[PBEsol on HSE06 geometries] 4H-silicon carbide, (As_Si–N_i) defect complex, 4H polytype, charge +1, spin 1/2, on the quasi-cubic site of Si, about C1 symmetry, nucleus: C with 3 Si at 1.87 to 1.92 Å and 1 As at 1.89 Å, 2.84 Å from the atom with the most spin: isotropic HFCC for ¹³C = 12.8 MHz, axial component b of the carbon-13 hyperfine tensor (A∥ = a + 2b) = 3.08 MHz, integrated spin magnetization in the atom's Voronoi volume = 0.028 electrons
[DFT-HSE06] C (Fd-3m), Mg on C's site, charge -1, spin 1/2, about C3v symmetry, nucleus: C with 4 C at 1.52 to 1.54 Å, 3.68 Å from the atom with the most spin, mean of 3 alike: isotropic HFCC for ¹³C = 7.39 MHz, axial component b of the carbon-13 hyperfine tensor (A∥ = a + 2b) = 1.57 MHz, integrated spin magnetization in the atom's Voronoi volume = 0.010 electrons, atomic s spin population ρs (PAW sphere) = 0.001 electrons, PAW-sphere p spin population of the atom = 0.006 electrons
[DD-PBE0 on HSE06 geometries] beta-silicon nitride, (C_N–V_N) defect complex, charge +1, spin 1/2, on the N site with 3 Si at a mean 1.74 Å and the N site with 3 Si at a mean 1.74 Å, about C1 symmetry, nucleus: C with 3 Si at 1.82 to 1.85 Å, part of the defect and with the most spin (remark: this charge is never the stable one): isotropic HFCC for ¹³C = 64.6 MHz, axial component b of the carbon-13 hyperfine tensor (A∥ = a + 2b) = 66.8 MHz, integrated spin magnetization in the atom's Voronoi volume = 0.784 electrons